Calculations on monoclinic tin telluride SnTe5 (P2/m) with r2SCAN+rVV10 yield a shear modulus G of 12 GPa and a Young's modulus of 33 GPa.